1. C54 TiGe2 in Fddd, Ge migration by the interstitial mechanism, path: the easiest: r2SCAN on a learned potential's paths migration barrier 0.02 eV
2. GaSnSe3 in Cmc21: r2SCAN+rVV10 energy of formation -0.5 eV per atom